Simulation summary

Compound  System  Functional  Remark  Reaction energy for filling the oxygen vacancy with ½Cl2 (charge state 0 → +1, Fermi level at the CBM, negative if favorable) [eV]  Reaction energy for filling the oxygen vacancy with ½Cl2 (charge state +2 → +1, Fermi level at the CBM, negative if favorable) [eV]
O-site Cl dopant in a-InGaZnO4  O site, original bond lengths 1.83 Å (Ga), 1.93 Å (Zn), 1.96 Å (Zn)  HSE06 (relaxed in HSE06)  a learned potential made the glass; not checked against measurements; one site in one model  -2.35  -1.84